{"formula": "CsRb2KS2", "sg": "P-4m2", "case": "+1.2% uniaxial strain along [100]", "xc": "PBEsol", "static dielectric constant ε0": 6.7}
{"formula": "HfTaB2", "sg": "Amm2", "xc": "r²SCAN", "electron-phonon coupling strength λ": 0.320, "300 K electron mean free path [nm]": 10.19}